First-principles data

compound	method	remark	Ea along the proposed path (from the adsorbed reactant) [eV]
loss of one Cl atom from adsorbed MoOCl₃ to the Mo(321) surface, leaving MoOCl₂* and Cl*	r2SCAN+rVV10//rev-vdW-DF2	the same calculation in rev-vdW-DF2 missed its lab check; it probably has a faster way to split; no saddle, as the path falls straight to the products	0.02